{"formula": "WV2IrO8", "sg": "Imm2", "case": "(100) surface, 9.8 Å film", "xc": "HSE06 hybrid DFT", "magnetic moment [μB per atom]": 0.19}
{"formula": "FeB-type MnB", "sg": "Pnma, orthorhombic", "xc": "DFT (PBEsol)", "magnetic moment [μB per atom]": 0.88, "measured": "saturation moment per atom 0.96 μB"}